Computed values

CaPdSi2 [Cmcm] by r²SCAN => zz component of the Ca electric-field-gradient tensor in its principal axis system 1.63 ×10²¹ V/m², EFG asymmetry parameter η at the Ca site 0.24, magnitude of C_Q(Ca) 1.60 MHz, maximum calcium nuclear quadrupole resonance (NQR) frequency 0.342 MHz, zz component of the Pd electric-field-gradient tensor in its principal axis system -5.78 ×10²¹ V/m², EFG asymmetry parameter η at the Pd site 0.30
TiMnAl2 [Cmcm] by r²SCAN => zz component of the Ti electric-field-gradient tensor in its principal axis system -2.86 ×10²¹ V/m², EFG asymmetry parameter η at the Ti site 0.39, magnitude of C_Q(Ti) 17.1 MHz, maximum titanium nuclear quadrupole resonance (NQR) frequency 3.60 MHz, zz component of the Mn electric-field-gradient tensor in its principal axis system 4.17 ×10²¹ V/m², EFG asymmetry parameter η at the Mn site 0.86
orthorhombic Hf3Ti2Al [Cmmm, No. 65] by r²SCAN => zz component of the Ti electric-field-gradient tensor in its principal axis system -0.98 ×10²¹ V/m², EFG asymmetry parameter η at the Ti site 0.44, magnitude of C_Q(Ti) 5.84 MHz, maximum titanium nuclear quadrupole resonance (NQR) frequency 1.23 MHz, zz component of the Al electric-field-gradient tensor in its principal axis system -0.51 ×10²¹ V/m², EFG asymmetry parameter η at the Al site 0.72
hexagonal Hf6Sn2B [P-62m, No. 189] by r²SCAN => zz component of the B electric-field-gradient tensor in its principal axis system -0.98 ×10²¹ V/m², EFG asymmetry parameter η at the B site 0.00, magnitude of C_Q(B) 0.961 MHz, maximum boron nuclear quadrupole resonance (NQR) frequency 0.481 MHz, zz component of the Sn electric-field-gradient tensor in its principal axis system 9.43 ×10²¹ V/m², EFG asymmetry parameter η at the Sn site 0.00